Calculations on AlIr3Ti2 [#123] with DFT-PBEsol yield a formation energy of -0.91 eV per atom.

Calculations on SrCO3 [#160] with DFT-PBEsol yield a formation energy of -2.34 eV per atom. As measured, SrCO3 (strontianite, Pnma) has a formation enthalpy of -1218 kJ/mol (298 K).

Calculations on Pd3Si [C2/m] with DFT-HSE06 yield a formation energy of -0.70 eV per atom. Experiment gives Pd3Si (Pnma) a formation enthalpy of -253 kJ/mol (298 K).

With WC, we obtain for MgCdHgS3 [P3m1] (remark: doubtful: it includes the strain energy of another functional's geometry) a formation energy of -0.75 eV per atom.

Calculations on ZnNaRbO2 [#15] with optB88-vdW (remark: doubtful: it includes the strain energy of another functional's geometry) yield a formation energy of -1.59 eV per atom.

Calculations on ordered Cd0.5Hg0.5S0.25Se0.25Te0.5 [#35] with revTPSS (remark: doubtful: it includes the strain energy of another functional's geometry) yield a formation energy of -0.26 eV per atom.

Calculations on CsK3NaH5 [Cm] with DFT (LDA) yield a formation energy of -0.15 eV per atom.

With DFT-PBEsol, we obtain for Ag5CuPt2 [#139] a formation energy of 0.03 eV per atom.

With DFT (LDA), we obtain for GaRhV [#107] (remark: doubtful: it includes the strain energy of another functional's geometry) a formation energy of -0.44 eV per atom.

With r²SCAN+D3(BJ)-ATM, we obtain for V2GaN [P63/mmc] a formation energy of -0.88 eV per atom.

Calculations on Zn8S7Se [P3m1] with rev-vdW-DF2 (remark: doubtful: it includes the strain energy of another functional's geometry) yield a formation energy of -0.87 eV per atom.

With PET-MAD-S 1.6 (machine-learned potential), we obtain for RhSrBaGe [#160] a formation energy of -0.59 eV per atom.

Calculations on InAg2F5 [#71] with DFT-r2SCAN yield a formation energy of -1.98 eV per atom.

With DFT-r2SCAN, we obtain for Ti6InGe [P-6m2] a formation energy of -0.30 eV per atom.

With optB88-vdW, we obtain for wurtzite-stannite ZnCu2SiS4 (remark: doubtful: it includes the strain energy of another functional's geometry) a formation energy of -0.68 eV per atom.

With optB88-vdW, we obtain for Mo2Ti [#63] (remark: doubtful: it includes the strain energy of another functional's geometry) a formation energy of -0.15 eV per atom.

With DFT (LDA), we obtain for Ti4V2CN5 [P3m1] (remark: doubtful: it includes the strain energy of another functional's geometry) a formation energy of -1.58 eV per atom.

With DFT-PBEsol, we obtain for BiInY6O2 [#225] a formation energy of -1.49 eV per atom.

With r²SCAN+D3(BJ)-ATM, we obtain for Li2MgBr4 [Cmmm] a formation energy of -1.90 eV per atom.

With DFT-HSE06, we obtain for AlZrSb2 [#38] (remark: doubtful: it includes the strain energy of another functional's geometry) a formation energy of -0.54 eV per atom.

With PET-MAD-S 1.6 (machine-learned potential), we obtain for RhPt5Zr4Y2 [#139] a formation energy of -1.09 eV per atom.

With LAK, we obtain for IrCdRbBr4Cl2 [#5] (remark: doubtful: it includes the strain energy of another functional's geometry) a formation energy of -1.23 eV per atom.

Calculations on BiPtLaO6 [#149] with DFT (LDA) yield a formation energy of -1.83 eV per atom.

With PET-MAD-S 1.6 (machine-learned potential), we obtain for Ga5C3N [P63mc] a formation energy of 0.20 eV per atom.

Calculations on Ag2CuAl3 [P-3m1] with PET-OMat-S (machine-learned potential) yield a formation energy of 0.00 eV per atom.

Calculations on GaLuRb2Br3Cl3 [#1] with DFT (LDA) (remark: doubtful: it includes the strain energy of another functional's geometry) yield a formation energy of -1.90 eV per atom.

Calculations on PbAl2Fe3 [#187] with MACE-MPA-0 (machine-learned potential) yield a formation energy of 0.07 eV per atom.

Calculations on CuNiY [#187] with BEEF-vdW yield a formation energy of -0.34 eV per atom.

Calculations on Cu2TeBr6 [R-3] with optPBE-vdW yield a formation energy of -0.59 eV per atom.

Calculations on IrLiRb2I6 [#164] with vdW-DF2 yield a formation energy of -1.18 eV per atom.

With DFT-PBEsol, we obtain for AgYO2 [#194] a formation energy of -2.35 eV per atom.

With DFT-r2SCAN, we obtain for ordered Al0.375Ga0.625P0.375As0.5Sb0.125 [#6] a formation energy of -0.48 eV per atom.